According to LAK + Boltzmann transport with a constant relaxation time, NaSi$_{6}$ (#63) (r2SCAN structure, axes a < b < c) (remark: the same calculation in r2SCAN missed its lab check on Hall coefficients for a constant mean free path; so anisotropic that a polycrystal's value can lie far from the mean) has a low-field Hall coefficient R$_{0}$ for H ∥ a at T = 295 K of -14.6 ×10⁻¹⁰ m³/C, a weak-field ordinary Hall coefficient at 295 K with the magnetic field along the b axis of -3.02 ×10⁻¹⁰ m³/C, a R$_{H}$ (ordinary, B → 0, B ∥ c, T = 295 K, negative if electron-like) of -0.916 ×10⁻¹⁰ m³/C and an orientationally averaged weak-field ordinary Hall coefficient at 295 K of -6.17 ×10⁻¹⁰ m³/C.
According to r2SCAN with spin–orbit coupling + Boltzmann transport with a constant mean free path, LiCo$_{6}$Ge$_{6}$ (#191) (r2SCAN structure) (remark: the same calculation in r2SCAN missed its lab check; the mean Hall coefficient's sign depends on the scattering that is assumed; so anisotropic that a polycrystal's value can lie far from the mean) has a low-field Hall coefficient R$_{0}$ for H ∥ a at T = 295 K of 0.512 ×10⁻¹⁰ m³/C, a R$_{H}$ (ordinary, B → 0, B ∥ c, T = 295 K, negative if electron-like) of 2.71 ×10⁻¹⁰ m³/C and an orientationally averaged weak-field ordinary Hall coefficient at 295 K of 1.24 ×10⁻¹⁰ m³/C.
According to r2SCAN + Boltzmann transport with a constant mean free path, cubic Laves phase ZrNi$_{2}$ (r2SCAN structure) (remark: this method missed its lab check; the lattice has imaginary phonons at 295 K in one or more functionals; the mean Hall coefficient's sign depends on the scattering that is assumed; the bands' parts of the mean Hall coefficient nearly cancel, so unequal scattering could change even its sign) has a 295 K ordinary Hall coeff. (low field, − for electrons, + for holes) of -0.235 ×10⁻¹⁰ m³/C.
According to PBEsol + Boltzmann transport with electron-phonon scattering, A7 P (R-3m) (remark: the same calculation in r2SCAN missed its lab check on Hall coefficients for a constant mean free path; without dispersion, so weakly bound layers or chains may lie too far apart) has a low-field Hall coefficient R$_{0}$ for H ∥ a at T = 295 K of 12.9 ×10⁻¹⁰ m³/C, a R$_{H}$ (ordinary, B → 0, B ∥ c, T = 295 K, negative if electron-like) of -0.293 ×10⁻¹⁰ m³/C, an orientationally averaged weak-field ordinary Hall coefficient at 295 K of 8.48 ×10⁻¹⁰ m³/C and a phonon-limited Hall mobility at 295 K from direction-averaged transport coefficients of 32 cm²/(V s).
At the r2SCAN with spin–orbit coupling + Boltzmann transport with a constant mean free path level, YPt$_{2}$Si (#62) (r2SCAN structure, axes c < b < a) (remark: the same calculation in r2SCAN missed its lab check) shows a low-field Hall coefficient R$_{0}$ for H ∥ a at T = 295 K of -2.17 ×10⁻¹⁰ m³/C, a weak-field ordinary Hall coefficient at 295 K with the magnetic field along the b axis of -8.48 ×10⁻¹⁰ m³/C, a R$_{H}$ (ordinary, B → 0, B ∥ c, T = 295 K, negative if electron-like) of -5.10 ×10⁻¹⁰ m³/C and an orientationally averaged weak-field ordinary Hall coefficient at 295 K of -5.25 ×10⁻¹⁰ m³/C.
At the r2SCAN + Boltzmann transport with a constant mean free path level, Sc$_{3}$SnC (#221) (r2SCAN structure) (remark: this method missed its lab check) shows a 295 K ordinary Hall coeff. (low field, − for electrons, + for holes) of -3.87 ×10⁻¹⁰ m³/C.
At the LAK + Boltzmann transport with a constant relaxation time level, Heusler Ni$_{2}$ZrAl (r2SCAN structure) (remark: the same calculation in r2SCAN missed its lab check on Hall coefficients for a constant mean free path; the lattice has imaginary phonons at 295 K in one or more functionals) shows a 295 K ordinary Hall coeff. (low field, − for electrons, + for holes) of 0.278 ×10⁻¹⁰ m³/C.
According to PBEsol + Boltzmann transport with a constant mean free path, Ni$_{3}$Sn (#59) (r2SCAN structure, axes a < c < b) (remark: the same calculation in r2SCAN missed its lab check; the mean Hall coefficient's sign depends on the scattering that is assumed) has a low-field Hall coefficient R$_{0}$ for H ∥ a at T = 295 K of -0.167 ×10⁻¹⁰ m³/C, a weak-field ordinary Hall coefficient at 295 K with the magnetic field along the b axis of -1.78 ×10⁻¹⁰ m³/C, a R$_{H}$ (ordinary, B → 0, B ∥ c, T = 295 K, negative if electron-like) of 0.545 ×10⁻¹⁰ m³/C and an orientationally averaged weak-field ordinary Hall coefficient at 295 K of -0.469 ×10⁻¹⁰ m³/C.
At the PBEsol + Boltzmann transport with a constant relaxation time level, YRu4Sn6 (I-42m) (r2SCAN structure) (remark: the same calculation in r2SCAN missed its lab check on Hall coefficients for a constant mean free path) shows a low-field Hall coefficient R$_{0}$ for H ∥ a at T = 295 K of 6.18 ×10⁻¹⁰ m³/C, a R$_{H}$ (ordinary, B → 0, B ∥ c, T = 295 K, negative if electron-like) of 13.6 ×10⁻¹⁰ m³/C and an orientationally averaged weak-field ordinary Hall coefficient at 295 K of 8.65 ×10⁻¹⁰ m³/C.
According to LAK + Boltzmann transport with a constant mean free path, SrRu2Ge2 (I4/mmm) (r2SCAN structure) (remark: the same calculation in r2SCAN missed its lab check; the mean Hall coefficient's sign depends on the scattering that is assumed) has a low-field Hall coefficient R$_{0}$ for H ∥ a at T = 295 K of -8.93 ×10⁻¹⁰ m³/C, a R$_{H}$ (ordinary, B → 0, B ∥ c, T = 295 K, negative if electron-like) of 7.31 ×10⁻¹⁰ m³/C and an orientationally averaged weak-field ordinary Hall coefficient at 295 K of -3.52 ×10⁻¹⁰ m³/C.
According to LAK + Boltzmann transport with a constant relaxation time, LaNiGa (#14) (r2SCAN structure, axes a < b < c) (remark: the same calculation in r2SCAN missed its lab check on Hall coefficients for a constant mean free path) has an orientationally averaged weak-field ordinary Hall coefficient at 295 K of 1.77 ×10⁻¹⁰ m³/C.
According to PBEsol + Boltzmann transport with a constant relaxation time, BiPd2O4 (P-1) (r2SCAN structure, axes a < b < c) (remark: the same calculation in r2SCAN missed its lab check on Hall coefficients for a constant mean free path; it has a gap, or nearly one, in some functional, so may be no metal; a component's sign depends on the scattering that is assumed; so anisotropic that a polycrystal's value can lie far from the mean) has an orientationally averaged weak-field ordinary Hall coefficient at 295 K of -17.3 ×10⁻¹⁰ m³/C.